DFT results

compound & space group & functional & largest atomic moment [μB] & magnetisation [T] & size of the spin polarisation at Fermi level [%] \\
\hline
Os7Sc4Ge6 & Im-3m & DFT-r2SCAN & 0.17 & 0.05 & 12 \\